Computed values

compound; symmetry; functional; result
Mg23TeY6; Fm-3m, #225; r2SCAN; "electric field gradient Vzz at Y 2.05 ×10²¹ V/m²; electric field gradient asymmetry η at the yttrium nucleus 0.00; electric field gradient Vzz at Te 0.00 ×10²¹ V/m²"
AuSb2P; Cm; r2SCAN; "electric field gradient Vzz at P -1.01 ×10²¹ V/m²; electric field gradient asymmetry η at the phosphorus nucleus 0.90"
GePd5Sc6; Immm, #71; r2SCAN; "electric field gradient Vzz at Ge 1.68 ×10²¹ V/m²; electric field gradient asymmetry η at the germanium nucleus 0.73; absolute value of eQV_zz/h at the germanium nucleus 7.97 MHz; highest ν_NQR(Ge) 1.27 MHz"
PbYb; P4/mmm, #123; r2SCAN; "electric field gradient Vzz at Pb -46.3 ×10²¹ V/m²; electric field gradient asymmetry η at the lead nucleus 0.00"
HfMnO4; P2/c, #13; r²SCAN+U; "electric field gradient Vzz at Mn 2.22 ×10²¹ V/m²; electric field gradient asymmetry η at the manganese nucleus 0.07; absolute value of eQV_zz/h at the manganese nucleus 17.7 MHz; highest ν_NQR(Mn) 5.31 MHz; electric field gradient Vzz at Hf -27.6 ×10²¹ V/m²; electric field gradient asymmetry η at the hafnium nucleus 0.67"
Ag2NaRbSe2; P-3m1, #164; r²SCAN+rVV10; "electric field gradient Vzz at Rb -1.76 ×10²¹ V/m²; electric field gradient asymmetry η at the rubidium nucleus 0.00; absolute value of eQV_zz/h at the rubidium nucleus 5.68 MHz; highest ν_NQR(Rb) 2.84 MHz; electric field gradient Vzz at Na 0.28 ×10²¹ V/m²; electric field gradient asymmetry η at the sodium nucleus 0.00"
Ba4Cl2Ge3S9; P6_3, #173; r²SCAN+rVV10; "electric field gradient Vzz at Ge -7.74 ×10²¹ V/m²; electric field gradient asymmetry η at the germanium nucleus 0.75; absolute value of eQV_zz/h at the germanium nucleus 36.7 MHz; highest ν_NQR(Ge) 5.83 MHz"
GaMgTe3; P2_1/m, #11; r²SCAN+rVV10; "electric field gradient Vzz at Mg -0.82 ×10²¹ V/m²; electric field gradient asymmetry η at the magnesium nucleus 0.43; absolute value of eQV_zz/h at the magnesium nucleus 3.96 MHz; highest ν_NQR(Mg) 1.15 MHz; electric field gradient Vzz at Ga -3.78 ×10²¹ V/m²; electric field gradient asymmetry η at the gallium nucleus 0.01"